Calculated properties

[GGA-PBE] MgCdZn2Te4 in P-4m2: elastic stiffness c13 = 31.31 GPa, elastic stiffness c33 = 54.22 GPa, elastic stiffness c44 = 21.80 GPa, VRH Poisson's ratio = 0.311, longitudinal sound speed in the polycrystalline material = 3.485 km/s, polycrystalline transverse sound velocity = 1.825 km/s
[GGA-PBEsol] tetragonal PtGeSeTe in #123: elastic stiffness c13 = 27.46 GPa, elastic stiffness c33 = 210.4 GPa, elastic stiffness c44 = 23.19 GPa, VRH Poisson's ratio = 0.303, longitudinal sound speed in the polycrystalline material = 4.093 km/s, polycrystalline transverse sound velocity = 2.174 km/s
[GGA-PBEsol] trigonal LiInS2 in #156: elastic stiffness c13 = 19.99 GPa, elastic stiffness c33 = 49.59 GPa, elastic stiffness c44 = 10.12 GPa
[r²SCAN] trigonal In3Ga2AlAs6 in #156: elastic stiffness c13 = 31.03 GPa, elastic stiffness c33 = 139.3 GPa, elastic stiffness c44 = 28.08 GPa, VRH Poisson's ratio = 0.270, estimated Vickers hardness (empirical correlation) = 5.236 GPa, longitudinal sound speed in the polycrystalline material = 4.603 km/s
[GGA-PBEsol] trigonal HgZnS2 in #156: elastic stiffness c13 = 47.91 GPa, elastic stiffness c33 = 128.0 GPa, elastic stiffness c44 = 19.83 GPa
[PBE+D3] tetragonal Al3As2Sb in #119: elastic stiffness c13 = 47.43 GPa, elastic stiffness c33 = 94.39 GPa, elastic stiffness c44 = 45.73 GPa, VRH Poisson's ratio = 0.263, estimated Vickers hardness (empirical correlation) = 5.379 GPa, longitudinal sound speed in the polycrystalline material = 5.353 km/s
[PBE+D3] trigonal Al4Se3S in #156: elastic stiffness c13 = 10.26 GPa, elastic stiffness c33 = 34.55 GPa, elastic stiffness c44 = 8.01 GPa
[GGA-PBEsol] rhombohedral MgZnSe2 in #160: elastic stiffness c13 = 35.57 GPa, elastic stiffness c33 = 98.14 GPa, elastic stiffness c44 = 15.36 GPa, VRH Poisson's ratio = 0.340, longitudinal sound speed in the polycrystalline material = 4.387 km/s, polycrystalline transverse sound velocity = 2.159 km/s
[PBEsol+U] trigonal Mg3Zn2CdSe6 in #157: elastic stiffness c13 = 36.54 GPa, elastic stiffness c33 = 86.96 GPa, elastic stiffness c44 = 14.77 GPa, VRH Poisson's ratio = 0.351, longitudinal sound speed in the polycrystalline material = 4.198 km/s, polycrystalline transverse sound velocity = 2.013 km/s
[GGA-PBE] rhombohedral Al2AsSb in #160: elastic stiffness c13 = 28.48 GPa, elastic stiffness c33 = 115.1 GPa, elastic stiffness c44 = 29.46 GPa
[GGA-PBE] tetragonal CdZn4S5 in #119: elastic stiffness c13 = 54.46 GPa, elastic stiffness c33 = 91.78 GPa, elastic stiffness c44 = 38.43 GPa, VRH Poisson's ratio = 0.311, longitudinal sound speed in the polycrystalline material = 4.988 km/s, polycrystalline transverse sound velocity = 2.611 km/s
[GGA-PBE] rhombohedral ZrMoSi2 in #166: elastic stiffness c13 = 125.6 GPa, elastic stiffness c33 = 162.7 GPa, elastic stiffness c44 = 94.99 GPa, direction-averaged Drude plasma frequency = 3.708 eV, ħω_p,ab = 4.203 eV, ħω_p,c = 2.431 eV